ScPb2TaO6 [P4/mmm, no. 123] / DFT (PBEsol) (remark: doubtful) / mean electron mass 0.44 electron masses
Li4HF3 [Pm-3m, no. 221], +0.75% [111] uniaxial strain / rSCAN / mean electron mass 1.22 electron masses